Compound  Space group  Case  Method  Result
wurtzite AlN  P63mc  -2.25% uniaxial strain along [11-20]  PET-OMAD-S (machine-learned potential)  E_strained − E_unstrained 5.383 meV atom⁻¹; σ_uniaxial (tensile > 0) -7.329 GPa
zinc blende ZnS  No. 216  (001) biaxial strain, ε = +2.4%  SevenNet-0 (machine-learned potential)  E_strained − E_unstrained 6.206 meV atom⁻¹; mean in-plane normal stress in the tension-positive convention 2.010 GPa
cubic Li₃Sb  -  [110] axis strained uniaxially by -1.6%  PBE  E_strained − E_unstrained 0.853 meV atom⁻¹; σ_uniaxial (tensile > 0) -0.969 GPa
F1 Li1  -  [001] axis strained uniaxially by +0.5%  PBE  E_strained − E_unstrained 0.059 meV atom⁻¹; σ_uniaxial (tensile > 0) 0.450 GPa
Ag  Fm-3m  +0.75% biaxial strain in the (001) plane  EAM (force field)  E_strained − E_unstrained 0.520 meV atom⁻¹; mean in-plane normal stress in the tension-positive convention 0.631 GPa
Ti  No. 225  (111) biaxial strain, ε = +0.8%  MEAM (force field)  E_strained − E_unstrained 1.457 meV atom⁻¹; mean in-plane normal stress in the tension-positive convention 1.628 GPa
In1 P1  -  [111] axis strained uniaxially by +1%  Vashishta (force field)  E_strained − E_unstrained 0.752 meV atom⁻¹; σ_uniaxial (tensile > 0) 0.961 GPa
Al1 B2 N2 P1  No. 156  (0001) biaxial strain, ε = -3%  BLYP  E_strained − E_unstrained 26.00 meV atom⁻¹; mean in-plane normal stress in the tension-positive convention -14.31 GPa
Be2 C1  No. 225  (001) biaxial strain, ε = -3%  PBEsol  E_strained − E_unstrained 23.83 meV atom⁻¹; mean in-plane normal stress in the tension-positive convention -20.05 GPa
3C-SiC  F-43m  -0.5% biaxial strain in the (001) plane  PBE+D3(BJ)  E_strained − E_unstrained 0.719 meV atom⁻¹; mean in-plane normal stress in the tension-positive convention -2.265 GPa
C1 Ge1  No. 166  (0001) biaxial strain, ε = +1.2%  PBE+D3(BJ)  E_strained − E_unstrained 4.624 meV atom⁻¹; mean in-plane normal stress in the tension-positive convention 4.874 GPa
zinc blende SiGe  No. 216  (001) biaxial strain, ε = -0.8%  PBEsol  E_strained − E_unstrained 1.345 meV atom⁻¹; mean in-plane normal stress in the tension-positive convention -1.232 GPa
wurtzite CdSe  P63mc  -2% biaxial strain in the (0001) plane  Stillinger-Weber (force field)  E_strained − E_unstrained 8.152 meV atom⁻¹; mean in-plane normal stress in the tension-positive convention -2.417 GPa
K2Te  Fm-3m  +2% biaxial strain in the (001) plane  r2SCAN  E_strained − E_unstrained 2.817 meV atom⁻¹; mean in-plane normal stress in the tension-positive convention 0.503 GPa
Mg1 O1  -  under +2.25% shear between [001] and [110]  PBE+D3(BJ)  E_strained − E_unstrained 2.272 meV atom⁻¹; stress in shear 3.402 GPa
Al2 As1 Sb1  No. 115  (001) biaxial strain, ε = +1%  PET-OMat-S (machine-learned potential)  E_strained − E_unstrained 1.469 meV atom⁻¹; mean in-plane normal stress in the tension-positive convention 0.866 GPa